Calculated properties

We ran RPBE//rev-vdW-DF2 on the surface reaction Al(N(CH3)2)F2(ads) → AlF2(ads) + N(CH3)2(ads) on CoAl(110), Al/Co-terminated (remark: this method puts whole depositions too far uphill) and found that its reaction energy (each species adsorbed separately) is 0.38 eV.
When Ta(C2H5)Br4* + H* → TaBr4* + C2H6* on Al-terminated Al3Ta(110) is calculated with harmonic transition-state theory on r²SCAN+rVV10//rev-vdW-DF2 (remark: the same calculation in rev-vdW-DF2 missed its lab check on barriers), the log10 of the backward rate constant in s⁻¹ (300 °C, per site at unit coverages) is -5.0.
When the gas-phase dissociative ionization e⁻ + ReO(OMe) → Re(OMe)⁺ + O + 2 e⁻ is calculated with r²SCAN-D4//ωB97X-D3(BJ) (remark: not checked against measurements), the thermochemical threshold energy at 0 K is 14.42 eV.
We ran HSE06 on r²SCAN geometries on an O atom (bonded to 1 In, 1 Ga and 1 Zn; 3.80 Å from the defect) at an O vacancy holding two H (charge 0; as two H on metals; the missing O was bonded to 2 In and 1 Zn; nearest metals In at 2.0 Å, In at 2.1 Å, Zn at 2.2 Å, Ga at 2.9 Å and Zn at 3.3 Å) in non-crystalline InGaZnO4 formed by cooling at 3 kelvin per picosecond (remark: such values missed their lab check; a learned potential made the glass) and found that its quadrupole coupling C_Q of ¹⁷O is 4.76 MHz.